Calculated properties

amorphous InGaZnO4, Zn atom (bonded to 4 O; 3.84 Å from the defect) at interstitial H (charge +1; as a hydroxyl; nearest metals Zn at 2.4 Å, Zn at 2.5 Å, Zn at 2.6 Å, In at 2.7 Å and Zn at 2.9 Å)
functional: LAK on r2SCAN geometries
remark: such values missed their lab check; a learned potential made the glass; includes a lasting rearrangement of the glass
⁶⁷Zn NMR quadrupolar coupling parameter C_Q: -27.0 MHz